Calculated properties

BaCu2ZrS4 in I222 | r2SCAN | refractive index for light polarized along the a axis 2.584 | refractive index for polarisation parallel to the b-axis 2.419 | nc 2.483
AlYSe3 in Pm, #6 | r2SCAN and r2SCAN+rVV10 | n for E ∥ (θ = 83° from z, φ = 180° from x) 2.207 | n for E ∥ (θ = 7° from z, φ = 0° from x) 2.358 | refractive index for polarisation parallel to the b-axis 2.468
Zn2MgSe3 in Cc, #9 | r2SCAN | refractive index for polarisation parallel to the b-axis 2.354 | n for E ∥ (θ = 73° from z, φ = 0° from x) 2.355 | n for E ∥ (θ = 17° from z, φ = 180° from x) 2.365
Sr4OI6 in P63mc, #186 | r2SCAN and r2SCAN+rVV10 | n (E ⊥ c) 1.979 | nc 1.980
Ge3PO4F3 in R3, #146 | r2SCAN | n (E ⊥ c) 1.733 | nc 1.748
Sr3Ba3As4P2 in P-62m, #189 | r2SCAN | n (E ⊥ c) 2.496 | nc 2.983
Ga2Ca2O5 in Ima2, #46 | r2SCAN | refractive index for light polarized along the a axis 1.918 | refractive index for polarisation parallel to the b-axis 1.896 | nc 1.892
InAuTe2 in I-42m, #121 | r2SCAN and r2SCAN+rVV10 | n (E ⊥ c) 2.995 | nc 2.799; vs experimental value: InAuTe2 (chalcopyrite, I-42d): refractive index = 3.3 (film, at 650 nm)
21H-SiC | r2SCAN | n (E ⊥ c) 2.559 | nc 2.591; vs experimental value: SiC (phase not stated): refractive index = 2.68 (at 496 nm, in the basal plane); SiC (α): refractive index = 2.691 (at 589 nm, along c, mean for alpha-type)
Cd5Te4S in R3m, #160 | r2SCAN and r2SCAN+rVV10 | n (E ⊥ c) 2.696 | nc 2.706
Tl4SiS4 in Cc | r2SCAN | n for E ∥ (θ = 28° from z, φ = 180° from x) 2.620 | n for E ∥ (θ = 62° from z, φ = 0° from x) 2.701 | refractive index for polarisation parallel to the b-axis 2.748
Ca2BaSbAs in P4mm, #99 | r2SCAN and r2SCAN+rVV10 | n (E ⊥ c) 2.522 | nc 2.431